La2Ni3ZnGa4 [P-4m2] / r2SCAN / 3d orbital population per Zn atom (occupied states): 9.9 / zinc 3d band centre (filled states only, Fermi level at zero): -7.49 eV / 4s orbital population per Ga atom (occupied states): 1.3 / gallium 4s band centre (filled states only, Fermi level at zero): -6.45 eV / 4p orbital population per Ga atom (occupied states): 2.4 / gallium 4p band centre (filled states only, Fermi level at zero): -2.64 eV
LiGdPtSn [F-43m] / r2SCAN / 5s orbital population per Sn atom (occupied states): 1.3 / band center ε_5s − E_VBM of occupied Sn states: -7.85 eV / 5p orbital population per Sn atom (occupied states): 3.1 / band center ε_5p − E_VBM of occupied Sn states: -2.72 eV
LaMn4Ge6 [Cm] / r2SCAN / 5d orbital population per La atom (occupied states): 2.2 / lanthanum 5d band centre (filled states only, Fermi level at zero): -2.89 eV / 4f orbital population per La atom (occupied states): 0.2 / lanthanum 4f band centre (filled states only, Fermi level at zero): -1.54 eV / 3d orbital population per Mn atom (occupied states): 5.7 / manganese 3d band centre (filled states only, Fermi level at zero): -2.71 eV
K2CaMgAs2 [P-4m2] / r2SCAN+rVV10 / 3p orbital population per K atom (occupied states): 6.0 / band center ε_3p − E_VBM of occupied K states: -14.13 eV / 4s orbital population per As atom (occupied states): 1.8 / band center ε_4s − E_VBM of occupied As states: -8.91 eV / 4p orbital population per As atom (occupied states): 4.9 / band center ε_4p − E_VBM of occupied As states: -0.73 eV
PrYbSe3 [Cmcm] / r2SCAN+rVV10 / 5d orbital population per Pr atom (occupied states): 1.8 / 5d orbital population per Yb atom (occupied states): 1.9 / 4f orbital population per Yb atom (occupied states): 13.3 / ytterbium 4f band centre (filled states only, Fermi level at zero): -1.42 eV / 4p orbital population per Se atom (occupied states): 4.6 / selenium 4p band centre (filled states only, Fermi level at zero): -1.97 eV
Ag2CdIn2 [C2/m] / r2SCAN / 4d orbital population per Ag atom (occupied states): 9.8 / silver 4d band centre (filled states only, Fermi level at zero): -5.64 eV / 4d orbital population per Cd atom (occupied states): 10 / cadmium 4d band centre (filled states only, Fermi level at zero): -9.65 eV / 5s orbital population per In atom (occupied states): 1.3 / indium 5s band centre (filled states only, Fermi level at zero): -5.88 eV
Rh2MnGe [P4/mmm] / r2SCAN / 4d orbital population per Rh atom (occupied states): 8.5 / rhodium 4d band centre (filled states only, Fermi level at zero): -2.99 eV / 3d orbital population per Mn atom (occupied states): 5.5 / manganese 3d band centre (filled states only, Fermi level at zero): -3.05 eV / 4s orbital population per Ge atom (occupied states): 1.4 / germanium 4s band centre (filled states only, Fermi level at zero): -9.94 eV
SrMoF7 [P2_1] / r2SCAN+U / 4d orbital population per Mo atom (occupied states): 3.1 / band center ε_4d − E_VBM of occupied Mo states: -5.37 eV / 2p orbital population per F atom (occupied states): 5.6 / band center ε_2p − E_VBM of occupied F states: -4.06 eV
C20H18N2O6 [P-1] / r2SCAN+rVV10 / 2p orbital population per C atom (occupied states): 2.5 / band center ε_2p − E_VBM of occupied C states: -6.38 eV / 1s orbital population per H atom (occupied states): 0.7 / band center ε_1s − E_VBM of occupied H states: -6.54 eV / 2p orbital population per O atom (occupied states): 4.2 / band center ε_2p − E_VBM of occupied O states: -5.61 eV
In3Se [Imma] / r2SCAN+rVV10 / 5s orbital population per In atom (occupied states): 1.3 / indium 5s band centre (filled states only, Fermi level at zero): -5.00 eV / 5p orbital population per In atom (occupied states): 1.7 / 4p orbital population per Se atom (occupied states): 4.4 / selenium 4p band centre (filled states only, Fermi level at zero): -3.55 eV
Cs2PtBr3Cl [Amm2] / r2SCAN+rVV10 / 5p orbital population per Cs atom (occupied states): 6.0 / band center ε_5p − E_VBM of occupied Cs states: -7.20 eV / 5d orbital population per Pt atom (occupied states): 8.7 / band center ε_5d − E_VBM of occupied Pt states: -1.45 eV / 4p orbital population per Br atom (occupied states): 5.5 / band center ε_4p − E_VBM of occupied Br states: -2.14 eV
BaAgZn2 [Cmcm] / r2SCAN / 5p orbital population per Ba atom (occupied states): 6.0 / barium 5p band centre (filled states only, Fermi level at zero): -14.23 eV / 4d orbital population per Ag atom (occupied states): 9.9 / silver 4d band centre (filled states only, Fermi level at zero): -5.37 eV / 3d orbital population per Zn atom (occupied states): 10 / zinc 3d band centre (filled states only, Fermi level at zero): -7.41 eV
Li2Sb [P-62c] / r2SCAN / 5s orbital population per Sb atom (occupied states): 1.7 / antimony 5s band centre (filled states only, Fermi level at zero): -8.97 eV / 5p orbital population per Sb atom (occupied states): 4.3 / antimony 5p band centre (filled states only, Fermi level at zero): -2.17 eV
MgCo6P4 [P-6m2] / r2SCAN / 3d orbital population per Co atom (occupied states): 8.0 / cobalt 3d band centre (filled states only, Fermi level at zero): -2.34 eV / 3p orbital population per P atom (occupied states): 3.8 / phosphorus 3p band centre (filled states only, Fermi level at zero): -5.56 eV
Y11Pt4Ga9 [Cmmm] / r2SCAN / 4d orbital population per Y atom (occupied states): 2.1 / yttrium 4d band centre (filled states only, Fermi level at zero): -2.48 eV / 5d orbital population per Pt atom (occupied states): 8.9 / platinum 5d band centre (filled states only, Fermi level at zero): -3.85 eV / 4s orbital population per Ga atom (occupied states): 1.2 / gallium 4s band centre (filled states only, Fermi level at zero): -6.37 eV
Ca2IrAu3Ga4 [P-4m2] / r2SCAN / 5d orbital population per Ir atom (occupied states): 8.2 / iridium 5d band centre (filled states only, Fermi level at zero): -2.63 eV / 5d orbital population per Au atom (occupied states): 9.6 / gold 5d band centre (filled states only, Fermi level at zero): -5.41 eV / 4s orbital population per Ga atom (occupied states): 1.3 / gallium 4s band centre (filled states only, Fermi level at zero): -6.68 eV
Fe2Co3Si [Cmmm] / r2SCAN / 3d orbital population per Fe atom (occupied states): 6.6 / iron 3d band centre (filled states only, Fermi level at zero): -3.73 eV / 3d orbital population per Co atom (occupied states): 7.9 / cobalt 3d band centre (filled states only, Fermi level at zero): -2.93 eV / 3p orbital population per Si atom (occupied states): 3.2 / silicon 3p band centre (filled states only, Fermi level at zero): -5.16 eV
KLiCu2Se2 [P-3m1] / r2SCAN / 3p orbital population per K atom (occupied states): 6.0 / band center ε_3p − E_VBM of occupied K states: -14.94 eV / 3d orbital population per Cu atom (occupied states): 9.8 / band center ε_3d − E_VBM of occupied Cu states: -2.46 eV / 4p orbital population per Se atom (occupied states): 5.1 / band center ε_4p − E_VBM of occupied Se states: -3.83 eV
Fe(H2PO4)3 [R-3c] / r2SCAN+U / 3d orbital population per Fe atom (occupied states): 5.6 / band center ε_3d − E_VBM of occupied Fe states: -5.42 eV / 1s orbital population per H atom (occupied states): 0.3 / band center ε_1s − E_VBM of occupied H states: -7.09 eV / 3p orbital population per P atom (occupied states): 1.1 / band center ε_3p − E_VBM of occupied P states: -5.28 eV
MnNi5Zn4 [P4/mmm] / r2SCAN / 3d orbital population per Mn atom (occupied states): 5.7 / manganese 3d band centre (filled states only, Fermi level at zero): -2.86 eV / 3d orbital population per Ni atom (occupied states): 9.0 / nickel 3d band centre (filled states only, Fermi level at zero): -2.06 eV / 3d orbital population per Zn atom (occupied states): 10 / zinc 3d band centre (filled states only, Fermi level at zero): -7.46 eV
Cs2TcOF5 [I4mm] / r2SCAN / 2p orbital population per F atom (occupied states): 5.6 / band center ε_2p − E_VBM of occupied F states: -4.81 eV
CsBaPuCl6 [P-31c] / r2SCAN+U / 5p orbital population per Cs atom (occupied states): 6.0 / band center ε_5p − E_VBM of occupied Cs states: -7.49 eV / 5p orbital population per Ba atom (occupied states): 6.0 / band center ε_5p − E_VBM of occupied Ba states: -12.11 eV / 6d orbital population per Pu atom (occupied states): 1.8 / 5f orbital population per Pu atom (occupied states): 5.2
SnBS3 [P2_1/c] / r2SCAN+rVV10 / 5s orbital population per Sn atom (occupied states): 1.9 / band center ε_5s − E_VBM of occupied Sn states: -5.12 eV / 5p orbital population per Sn atom (occupied states): 1.6 / 2p orbital population per B atom (occupied states): 2.3 / 3p orbital population per S atom (occupied states): 4.3 / band center ε_3p − E_VBM of occupied S states: -3.10 eV
Cu3In2GaSe6 [C2] / r2SCAN / 3d orbital population per Cu atom (occupied states): 9.8 / band center ε_3d − E_VBM of occupied Cu states: -1.80 eV / 5s orbital population per In atom (occupied states): 1.1 / band center ε_5s − E_VBM of occupied In states: -6.65 eV / 5p orbital population per In atom (occupied states): 1.5 / 4s orbital population per Ga atom (occupied states): 1.1